Simulation summary

When rhombohedral CsTaO3 (cesium tantalate) [No. 160] is calculated with r2SCAN meta-GGA, the ε_∞ (r2SCAN) is 4.45. When anatase-type zirconia [No. 141] is calculated with r2SCAN meta-GGA, the ε_∞ (r2SCAN) is 4.12. In experiments on ZrO2 (phase not stated), the electronic permittivity is 4.8 (from refractive index squared). We ran r2SCAN meta-GGA on trigonal AsTeI [No. 156] and found that its ε_∞ (r2SCAN) is 15.50. We ran r2SCAN meta-GGA on CaBiS2I [C2/m] and found that its ε_∞ (r2SCAN) is 6.32. We ran r2SCAN meta-GGA on orthorhombic CuCsSe [No. 63] and found that its ε_∞ (r2SCAN) is 4.15. We ran r2SCAN meta-GGA on Cu2P2SeS [P21] and found that its ε_∞ (r2SCAN) is 13.73. We ran r2SCAN meta-GGA on monoclinic Ti3Ca2O8 [No. 12] and found that its ε_∞ (r2SCAN) is 4.45. We ran r2SCAN meta-GGA on trigonal Nb3Na2RbO9 [No. 158] and found that its ε_∞ (r2SCAN) is 4.88.